AsB4P3 [No. 215] / QSGW / median optical excitation energy 6.943 eV
As6BGa4In [No. 6] / PBEsol0 / median optical excitation energy 5.401 eV
ilmenite-type MgGeO3 [R-3] / LAK / median optical excitation energy 12.24 eV
Na5LiBi2O8 [Cmmm] / hybrid DFT (HSE06) / median optical excitation energy 7.214 eV
Ag2RaS4Si [No. 23] / hybrid DFT (HSE06) / median optical excitation energy 6.935 eV
B2CSe [No. 122] / DFT (PBEsol) / median optical excitation energy 6.366 eV
α-PbO2-type GeO2 / HLE16 / median optical excitation energy 10.76 eV
C2N4Sn [No. 224] / HSE06+BSE / median optical excitation energy 5.451 eV